DFT (r2SCAN) run on elpasolite cesium sodium yttrium fluoride finished: electron effective mass for density of states calculations = 0.46 m_e, electron effective density of states (Nc) at 300 K = 7.9e+18 cm^-3, energy offset of the second conduction band from the first = 0.81 eV, m_h* = 11 m_e, hole DOS effective mass = 30 m_e, 300 K effective density of valence-band states N_V = 4.2e+21 cm^-3